First-principles data

r2SCAN gives the Mg_Ga centre near the interface of Al2O3-capped Al0.25Ga0.75N(0001) (3.5 Å inside Al0.25Ga0.75N from interface 1, Al2O3/Al0.25Ga0.75N on the (0001) Ga face) (remark: one site in one model; the same calculation in HSE06 missed its lab check) a thermodynamic charge-state transition energy (0/-1) from the valence band top of Al0.25Ga0.75N of 0.12 eV.
HSE06 gives Al_Si near the interface of the SiO2-capped polar faces of Al0.25Ga0.75N (1.7 Å into the a-SiO2 layer from interface 1 with the (0001) metal face of Al0.25Ga0.75N, bonded to 4 O) (remark: one site in one model; involves a charge at which the stack's own anions bond to each other; this method missed its lab check) a thermodynamic charge-state transition energy (+1/0) from the valence band top of Al0.25Ga0.75N of 0.64 eV, a CTL (+1/0) depth below the Al0.25Ga0.75N CBM of 3.08 eV, a +1/0 CTL referenced to the VBM of amorphous SiO2 of 1.64 eV and a CTL (+1/0) depth below the a-SiO2 CBM of 5.83 eV.
r2SCAN gives a Si dangling bond (backed by three N) with the Si replaced by P, near the interface of Si3N4 on the polar faces of Al0.25Ga0.75N (depth 5.1 Å in a-Si3N4 from interface 2 with the N face (000-1) of Al0.25Ga0.75N) (remark: one site in one model; the glass itself may hold the carrier; the defect moves or rebonds away from this site; the same calculation in HSE06 missed its lab check) a thermodynamic charge-state transition energy (+2/0) from the valence band top of Al0.25Ga0.75N of 0.76 eV.